Calculated properties

crystal & space group & case & theory & DFT-RPBE adsorption energy E_ads of C [eV] \\
\hline
AlCdSbTe & R3m & (11-20) facet & RPBE & 3.77 \\